First-principles data

With HSE06+D3(BJ), we obtain for InGa5TeSeS4 in Cm a computed Eg of 2.06 eV. Calculations on the (010) surface of ZrPdSn in Pnma (6.8 Å film) with vdW-DF3-opt2 yield a density of electronic states g(E) within roughly 0.2 eV on either side of the Fermi level of 0.960 states/eV per atom. With DFT-PBEsol, we obtain for the (100) surface of Mg4LaIr2 in P42/mnm (12.6 Å film) a surface formation energy of 1.37 J m-2. With DFT-HSE06, we obtain for orthorhombic LaCrSe3(0 1 0) surface in Pnma, orthorhombic (t_film = 5.9 Å) a magnetization M of 0.60 Bohr magnetons per atom. With DFT-PBEsol, we obtain for cubic RuCuAl2(1 1 0) surface in Fm-3m, cubic (t_film = 6.3 Å) a density of electronic states g(E) within roughly 0.2 eV on either side of the Fermi level of 0.438 states/eV per atom. Calculations on the Pb_Ge defect in D019 Fe3Ge in P63/mmc, hexagonal (1 of 6 replaced) with DFT-PBEsol yield a substitution energy of 2.36 eV. With DFT-r2SCAN, we obtain for a neutral Zn-on-Mg antisite in MgZn5S5Se in P3m1 (48-atom cell) a computed maximum gap around the Fermi energy of 2.172 eV and a computed energy gap between occupied and unoccupied states of 2.172 eV. With MACE-MPA-0 (machine-learned potential), we obtain for trigonal NiRhF6(11-20) surface in P312, trigonal (t_film = 9.5 Å) a surface formation energy of 0.83 J m-2.